Simulation summary

Q: What does r2SCAN give for LiCoC2O6 (space group R-3)?
A: The elastic stiffness c13 is 31.76 GPa, the elastic stiffness c33 is 127.5 GPa, the elastic stiffness c44 is 34.53 GPa, the Poisson's ratio (Hill) is 0.221, the longitudinal acoustic velocity (polycrystalline average) is 7.083 km/s and the polycrystalline transverse sound velocity is 4.238 km/s.

Task: estimate the r2SCAN result for ZnCuPtSr (space group No. 160).
Answer: elastic stiffness c13 24.31 GPa, elastic stiffness c33 97.06 GPa, elastic stiffness c44 14.94 GPa, Poisson's ratio (Hill) 0.315, longitudinal acoustic velocity (polycrystalline average) 3.582 km/s and polycrystalline transverse sound velocity 1.861 km/s

Q: What does PBEsol give for BiNbO4 (space group I41/amd)?
A: The elastic stiffness c13 is 86.38 GPa, the elastic stiffness c33 is 239.6 GPa, the elastic stiffness c44 is 25.79 GPa, the Poisson's ratio (Hill) is 0.373, the longitudinal acoustic velocity (polycrystalline average) is 5.069 km/s and the polycrystalline transverse sound velocity is 2.281 km/s.

Q: What does r2SCAN give for GaCo$_{2}$Fe$_{2}$ (space group No. 166)?
A: The elastic stiffness c13 is 84.19 GPa, the elastic stiffness c33 is 348.5 GPa, the elastic stiffness c44 is 80.93 GPa, the maximum spin magnetic moment on a single atom is 2.886 Bohr magnetons, the orbital magnetic moment μ$_{L}$ of the most magnetic species is 0.045 Bohr magnetons and the Poisson's ratio (Hill) is 0.269.

Task: estimate the r2SCAN result for Cr$_{2}$LaSiGeC (space group No. 99).
Answer: elastic stiffness c13 60.39 GPa, elastic stiffness c33 227.6 GPa, elastic stiffness c44 93.83 GPa, maximum spin magnetic moment on a single atom 1.815 Bohr magnetons, Poisson's ratio (Hill) 0.208 and longitudinal acoustic velocity (polycrystalline average) 6.373 km/s

Q: What does LDA give for Pd$_{2}$PtMn (space group No. 123)?
A: The elastic stiffness c13 is 191.8 GPa, the elastic stiffness c33 is 306.6 GPa, the elastic stiffness c44 is 117.5 GPa, the maximum spin magnetic moment on a single atom is 3.624 Bohr magnetons, the magnetocrystalline anisotropy K per atom (K > 0 for an easy axis) is -0.036 meV per atom and the magnetocrystalline anisotropy energy density (positive for an easy axis) is -0.410 MJ/m³.

Task: estimate the PBEsol result for Nb2VMo (space group P4/mmm).
Answer: elastic stiffness c13 151.9 GPa, elastic stiffness c33 319.9 GPa, elastic stiffness c44 24.32 GPa, Poisson's ratio (Hill) 0.400, longitudinal acoustic velocity (polycrystalline average) 5.520 km/s and polycrystalline transverse sound velocity 2.251 km/s

Task: estimate the PBEsol result for Ni$_{9}$Co$_{2}$Pt (space group No. 123) (under 4 GPa pressure).
Answer: elastic stiffness c13 209.8 GPa, elastic stiffness c33 345.0 GPa, elastic stiffness c44 157.5 GPa, maximum spin magnetic moment on a single atom 1.752 Bohr magnetons, Poisson's ratio (Hill) 0.306 and longitudinal acoustic velocity (polycrystalline average) 6.097 km/s

Q: What does r2SCAN give for MnScSi (space group No. 129)?
A: The elastic stiffness c13 is 64.34 GPa, the elastic stiffness c33 is 209.2 GPa, the elastic stiffness c44 is 77.28 GPa, the maximum spin magnetic moment on a single atom is 2.598 Bohr magnetons, the orbital magnetic moment μ$_{L}$ of the most magnetic species is 0.014 Bohr magnetons and the Poisson's ratio (Hill) is 0.229.

Task: estimate the HSE06+D3(BJ) result for TaSe$_{2}$ (space group No. 160) (under 6 GPa pressure).
Answer: elastic stiffness c13 34.94 GPa, elastic stiffness c33 168.4 GPa, elastic stiffness c44 43.48 GPa and Poisson's ratio (Hill) 0.244

Q: What does PBEsol give for MgCaPH (space group No. 166)?
A: The elastic stiffness c13 is 27.52 GPa, the elastic stiffness c33 is 79.11 GPa, the elastic stiffness c44 is 43.80 GPa, the Poisson's ratio (Hill) is 0.205, the longitudinal acoustic velocity (polycrystalline average) is 6.905 km/s and the polycrystalline transverse sound velocity is 4.205 km/s.

Q: What does PBEsol give for Gd$_{2}$BaSe$_{3}$ (space group No. 164) (remark: not the ground state)?
A: The elastic stiffness c13 is 48.56 GPa, the elastic stiffness c33 is 98.36 GPa, the elastic stiffness c44 is 56.55 GPa, the maximum spin magnetic moment on a single atom is 6.799 Bohr magnetons, the Poisson's ratio (Hill) is 0.255 and the longitudinal acoustic velocity (polycrystalline average) is 3.954 km/s.

Task: estimate the LDA result for Fe7Si (space group I4/mmm).
Answer: elastic stiffness c13 208.6 GPa, elastic stiffness c33 367.9 GPa, elastic stiffness c44 172.4 GPa, maximum spin magnetic moment on a single atom 2.217 Bohr magnetons, magnetocrystalline anisotropy K per atom (K > 0 for an easy axis) 0.031 meV per atom and magnetocrystalline anisotropy energy density (positive for an easy axis) 0.481 MJ/m³

Task: estimate the r²SCAN+rVV10 result for TiZr$_{2}$S$_{6}$ (space group No. 162).
Answer: elastic stiffness c13 9.23 GPa, elastic stiffness c33 39.56 GPa, elastic stiffness c44 10.77 GPa and Poisson's ratio (Hill) 0.224

Task: estimate the optPBE-vdW result for ordered In$_{0.5}$Ga$_{0.5}$Se (space group No. 123).
Answer: elastic stiffness c13 42.12 GPa, elastic stiffness c33 74.52 GPa, elastic stiffness c44 17.94 GPa, Poisson's ratio (Hill) 0.345, longitudinal acoustic velocity (polycrystalline average) 3.511 km/s and polycrystalline transverse sound velocity 1.708 km/s

Q: What does PBEsol give for AuPd$_{2}$Pt (space group No. 123)?
A: The elastic stiffness c13 is 193.0 GPa, the elastic stiffness c33 is 252.1 GPa, the elastic stiffness c44 is 80.71 GPa, the Poisson's ratio (Hill) is 0.382, the longitudinal acoustic velocity (polycrystalline average) is 4.190 km/s and the polycrystalline transverse sound velocity is 1.833 km/s.

Q: What does r2SCAN give for BaYSe2Cl (space group P4/mmm)?
A: The elastic stiffness c13 is 14.92 GPa, the elastic stiffness c33 is 117.6 GPa, the elastic stiffness c44 is 14.17 GPa, the Poisson's ratio (Hill) is 0.281, the longitudinal acoustic velocity (polycrystalline average) is 4.318 km/s and the polycrystalline transverse sound velocity is 2.383 km/s.

Task: estimate the PBEsol result for In$_{2}$AgMnTe$_{4}$ (space group No. 121).
Answer: elastic stiffness c13 34.12 GPa, elastic stiffness c33 44.52 GPa, elastic stiffness c44 16.32 GPa, maximum spin magnetic moment on a single atom 3.923 Bohr magnetons, Poisson's ratio (Hill) 0.379 and longitudinal acoustic velocity (polycrystalline average) 3.015 km/s

Task: estimate the PBEsol result for Ni$_{4}$PtRu$_{2}$Mn (space group No. 123) (with the lattice vectors of MnCo$_{2}$PtNi$_{4}$).
Answer: elastic stiffness c13 256.7 GPa, elastic stiffness c33 425.6 GPa, elastic stiffness c44 188.2 GPa, maximum spin magnetic moment on a single atom 2.108 Bohr magnetons, Poisson's ratio (Hill) 0.311 and longitudinal acoustic velocity (polycrystalline average) 6.407 km/s

Q: What does r2SCAN give for AuMoZr$_{2}$ (space group No. 123)?
A: The elastic stiffness c13 is 110.4 GPa, the elastic stiffness c33 is 189.7 GPa, the elastic stiffness c44 is 34.69 GPa, the Poisson's ratio (Hill) is 0.373, the longitudinal acoustic velocity (polycrystalline average) is 4.432 km/s and the polycrystalline transverse sound velocity is 1.994 km/s.

Task: estimate the r2SCAN result for Mg2SnTe4 (space group I-42m).
Answer: elastic stiffness c13 20.51 GPa, elastic stiffness c33 32.42 GPa, elastic stiffness c44 17.77 GPa, Poisson's ratio (Hill) 0.291, longitudinal acoustic velocity (polycrystalline average) 2.857 km/s and polycrystalline transverse sound velocity 1.552 km/s

Task: estimate the LDA result for InYF$_{6}$ (space group No. 148) (remark: doubtful: it relaxed to a cell whose proportions differ from the given one's by over 8%).
Answer: elastic stiffness c13 47.10 GPa, elastic stiffness c33 93.87 GPa, elastic stiffness c44 31.52 GPa, Poisson's ratio (Hill) 0.348, longitudinal acoustic velocity (polycrystalline average) 3.994 km/s and polycrystalline transverse sound velocity 1.928 km/s

Q: What does rVV10 give for Mn2Ir4InAl (space group P4/mmm)?
A: The elastic stiffness c13 is 186.7 GPa, the elastic stiffness c33 is 234.5 GPa, the elastic stiffness c44 is 124.6 GPa, the maximum spin magnetic moment on a single atom is 3.757 Bohr magnetons, the orbital magnetic moment μ$_{L}$ of the most magnetic species is 0.119 Bohr magnetons and the Poisson's ratio (Hill) is 0.339.

Task: estimate the PBEsol result for Ni$_{4}$Pt$_{3}$ (space group No. 146).
Answer: elastic stiffness c13 162.9 GPa, elastic stiffness c33 409.9 GPa, elastic stiffness c44 75.63 GPa, maximum spin magnetic moment on a single atom 0.716 Bohr magnetons, Poisson's ratio (Hill) 0.338 and longitudinal acoustic velocity (polycrystalline average) 4.871 km/s